First-principles data

crystal	symmetry	case	method	remark	result
o-hafnia	Pca2₁, No. 29	substitutional bromine impurity at the oxygen site, site 4a, first shell 3 × Hf and 1 × O at 2.21 Å on average, μi = μi(elemental)	rev-vdW-DF2 with HSE06 band edges	not converged with the cell's size; not checked against measurements	formation energy with Fermi level in mid gap 6.26 eV; most stable charge with Fermi level in mid gap 1 e
B₄C (boron carbide)	Cm, No. 8	nickel at an interstitial site, chemical potentials referenced to the elemental phases	HSE06	a lower state may be missing; a hybrid suits this metal reservoir poorly; not checked against measurements	formation energy with Fermi level in mid gap 2.48 eV; most stable charge with Fermi level in mid gap 0.00 e; formation energy with Fermi level at valence band top (charge +2) 1.16 eV; formation energy with Fermi level at valence band top (charge +1) 1.27 eV; formation energy with Fermi level at valence band top (charge 0) 2.48 eV; formation energy with Fermi level at valence band top (charge -2) 9.84 eV
Pb2ZrTiO6	R3m	Ru on Ti's site, with the pure elements as reservoirs	HSE06	a hybrid suits this metal reservoir poorly; not checked against measurements	formation energy with Fermi level in mid gap 6.83 eV; most stable charge with Fermi level in mid gap 0.00 e; formation energy with Fermi level at valence band top (charge +3) 5.19 eV; formation energy with Fermi level at valence band top (charge +2) 5.20 eV; formation energy with Fermi level at valence band top (charge +1) 5.33 eV; formation energy with Fermi level at valence band top (charge 0) 6.83 eV
ZnInGaO₄ (indium gallium zinc oxide)	R3m, No. 160	fluorine at an interstitial site, chemical potentials referenced to the elemental phases	rev-vdW-DF2 with HSE06 band edges	a lower state may be missing; not checked against measurements	formation energy with Fermi level in mid gap 0.13 eV; most stable charge with Fermi level in mid gap -1 e
HfZrO₄ (HZO)	Cmmm, No. 65	substitutional boron impurity at the hafnium site, chemical potentials referenced to the elemental phases	HSE06	a hybrid suits this metal reservoir poorly; not checked against measurements	formation energy with Fermi level in mid gap 6.16 eV; most stable charge with Fermi level in mid gap -1 e; formation energy with Fermi level at valence band top (charge -1) 8.82 eV
monoclinic arsenic selenide	P2₁/c, No. 14	substitutional aluminum impurity at the arsenic site, 4e site, 3 × Se at avg. 2.42 Å, all Δμ = 0 vs. the pure elements	r2SCAN+rVV10 with HSE06 band edges	not checked against measurements	formation energy with Fermi level in mid gap -1.38 eV; most stable charge with Fermi level in mid gap 0.00 e
zinc-blende indium(III) antimonide	F4̄3m, No. 216	substitutional silicon impurity at the indium site, chemical potentials referenced to the elemental phases	r2SCAN+rVV10 with HSE06 band edges	an unsure finite-size correction; not checked against measurements	formation energy with Fermi level in mid gap 1.01 eV; most stable charge with Fermi level in mid gap 1 e
B-tantala	-	substitutional boron impurity at the tantalum site, optimal growth conditions for doping, B at -5.1 eV and Ta at -8.07 eV on a chemical-potential scale where the pure elements are 0	r2SCAN with HSE06 band edges	not checked against measurements	formation energy with Fermi level in mid gap 2.33 eV
alpha-germanium monotelluride	-	palladium at an interstitial site, chemical potentials referenced to the elemental phases	HSE06	a lower state may be missing; a hybrid suits this metal reservoir poorly; not checked against measurements	formation energy with Fermi level in mid gap 0.02 eV; most stable charge with Fermi level in mid gap 0.00 e; formation energy with Fermi level at valence band top (charge 0) 0.02 eV
cubic indium(III) oxide	-	substitutional gallium impurity at the indium site, substitutional 8a site bonded to 6 O, mean bond length at the site 2.18 Å, atoms exchanged with the pure elemental phases	HSE06	not checked against measurements	formation energy with Fermi level in mid gap -0.32 eV; most stable charge with Fermi level in mid gap 0.00 e; formation energy with Fermi level at valence band top (charge 0) -0.32 eV
zinc-blende GaAs	F-43m	Li on Ga's site, with the pure elements as reservoirs	HSE06	not checked against measurements	formation energy with Fermi level in mid gap 0.97 eV; most stable charge with Fermi level in mid gap -2 e; formation energy with Fermi level at valence band top (charge -1) 1.89 eV; formation energy with Fermi level at valence band top (charge -2) 2.32 eV
GeSi₃	P4̄m2, No. 115	substitutional gallium impurity at the silicon site, chemically ordered alloy, 2g lattice site, coordination shell of 2 Si and 2 Ge with mean radius 2.38 Å, atoms exchanged with the pure elemental phases	rev-vdW-DF2 with HSE06 band edges	not checked against measurements	formation energy with Fermi level in mid gap 0.37 eV; most stable charge with Fermi level in mid gap -1 e
GeAsSe	Pnna, No. 52	substitutional antimony impurity at the selenium site, chemical potentials referenced to the elemental phases	rev-vdW-DF2 with HSE06 band edges	not checked against measurements	formation energy with Fermi level in mid gap 1.42 eV; most stable charge with Fermi level in mid gap 0.00 e
zinc-blende aluminium phosphide	-	copper at an interstitial site, chemical potentials referenced to the elemental phases	rev-vdW-DF2 with HSE06 band edges	a lower state may be missing; not checked against measurements	formation energy with Fermi level in mid gap 1.01 eV; most stable charge with Fermi level in mid gap 1 e
beta-silicon nitride	-	substitutional sulfur impurity at the nitrogen site, Wyckoff 2c, CN = 3 (Si), d_avg = 1.73 Å, μi = μi(elemental phase)	r2SCAN with HSE06 band edges	not converged with the cell's size; not checked against measurements	formation energy with Fermi level in mid gap 4.15 eV; most stable charge with Fermi level in mid gap 1 e
C	Fd-3m	Sc on C's site, with the pure elements as reservoirs	HSE06	a hybrid suits this metal reservoir poorly; not checked against measurements	formation energy with Fermi level in mid gap 11.53 eV; most stable charge with Fermi level in mid gap -1 e; formation energy with Fermi level at valence band top (charge +1) 11.45 eV; formation energy with Fermi level at valence band top (charge 0) 12.16 eV; formation energy with Fermi level at valence band top (charge -1) 14.18 eV